Calculated properties

| compound | symmetry | case | theory | remark | transition level above valence band (+1/0) [eV] | transition level below conduction band (+1/0) [eV] |
|---|---|---|---|---|---|---|
| tetragonal hafnium silicate (HfSiO4) | I4_1/amd, tetragonal | Sb_Hf, spin state with total moment 0 μB for defect charge +1 and 1 μB for defect charge 0 | r²SCAN | one charge is never the lowest (negative U); this method missed its lab check | 2.49 | 3.50 |